{"compound": "Ba₂In₂O₅", "space_group": "P4/mmm", "system": "Hg replacing In, 1 in 8", "method": "TASK", "net spin moment of the cell [μB]": 1, "largest spin moment on one atom [μB]": 0.180}
{"compound": "MnCO₃", "space_group": "P2/c", "system": "neutral C-site vacancy, 40-atom cell", "method": "PBEsol+U", "remark": "not the ground state", "net spin moment of the cell [μB]": 36, "largest spin moment on one atom [μB]": 4.663}
{"compound": "gamma-WO₃", "system": "Sn replacing W (site 1 of 2), 1 in 8", "method": "PBEsol", "remark": "doubtful: the cell isn't fully relaxed", "net spin moment of the cell [μB]": 1.333, "largest spin moment on one atom [μB]": 0.093}
{"compound": "LiBaAlF6", "space_group": "P312", "system": "neutral F vacancy, 27-atom cell", "method": "TASK", "net spin moment of the cell [μB]": 0.998, "largest spin moment on one atom [μB]": 0.099}
{"compound": "Ca2Nb2O7", "space_group": "Fd-3m", "system": "Na substituting for Ca, 1 in 8", "method": "PBEsol", "net spin moment of the cell [μB]": 1, "largest spin moment on one atom [μB]": 0.332}
{"compound": "Sr₂CaNAs", "space_group": "Imma", "system": "C replacing As, 1 in 6", "method": "PBEsol", "net spin moment of the cell [μB]": 0.927, "largest spin moment on one atom [μB]": 0.582}
{"compound": "SiO₂", "space_group": "P2₁2₁2₁", "system": "Pt replacing Si (site 1 of 2), 12.5% Pt", "method": "r2SCAN-L", "net spin moment of the cell [μB]": 2, "largest spin moment on one atom [μB]": 0.873}
{"compound": "MoO₂Cl₂", "system": "N replacing O (site 2 of 2) in a sheet, 12.5% N", "method": "HLE16", "net spin moment of the cell [μB]": 1, "largest spin moment on one atom [μB]": 0.635}
{"compound": "EuMoO₄Cl", "space_group": "C2/m", "system": "neutral Eu-site vacancy, 28-atom cell", "method": "PBEsol", "net spin moment of the cell [μB]": 17, "largest spin moment on one atom [μB]": 6.000}
{"compound": "Sc₂Zn₃O₆", "space_group": "R3m", "system": "neutral Zn-site vacancy (site 3 of 3), 44-atom cell", "method": "r2SCAN", "net spin moment of the cell [μB]": 2, "largest spin moment on one atom [μB]": 0.398}
{"compound": "kyanite (Al₂SiO₅)", "system": "W replacing Al (site 1 of 4), 1 in 8", "method": "vdW-DF2", "net spin moment of the cell [μB]": 3.004, "largest spin moment on one atom [μB]": 2.224}
{"compound": "InGa₂Al₅N₈", "space_group": "Pmm2", "system": "neutral Al-site vacancy (site 3 of 4), 32-atom cell", "method": "TM", "remark": "doubtful: the moment doesn't fit the electron count, so bands are partly filled on this k-mesh", "net spin moment of the cell [μB]": 0.856, "largest spin moment on one atom [μB]": 0.097}
{"compound": "Bi₂Sb₄Se₃Te₆", "space_group": "P3m1", "system": "Ti replacing Bi (next to 6 Te), 1 in 6", "method": "rVV10", "remark": "doubtful: the moment doesn't fit the electron count, so bands are partly filled on this k-mesh", "net spin moment of the cell [μB]": 0.778, "largest spin moment on one atom [μB]": 0.731}
{"compound": "Rb₅AgSb₂", "space_group": "R-3m", "system": "neutral Ag-site vacancy, 32-atom cell", "method": "r2SCAN", "net spin moment of the cell [μB]": 0.999, "largest spin moment on one atom [μB]": 0.157}
{"compound": "Sr₇TaO₈", "space_group": "I4/mmm", "system": "far pair", "method": "r2SCAN", "remark": "doubtful", "net spin moment of the cell [μB]": 0.294, "largest spin moment on one atom [μB]": 0.107}
{"compound": "ordered Ba₀.₈Sr₀.₂Te", "space_group": "R-3m", "system": "As replacing Te (site 2 of 3), 1 in 20", "method": "PBEsol", "net spin moment of the cell [μB]": 0.963, "largest spin moment on one atom [μB]": 0.535}